We ran DFT (PBE) on zircon-type YAsO4 [I4_1/amd, no. 141] (remark: doubtful: it includes the strain energy of another functional's geometry) and found that its ΔEf is -2.34 eV per atom.

When rhombohedral V2MnCoSb2 (11-20) [R3m, no. 160] (d_slab = 6.2 Å) is calculated with DFT (LDA) (remark: doubtful), the vacuum work function is 4.30 eV.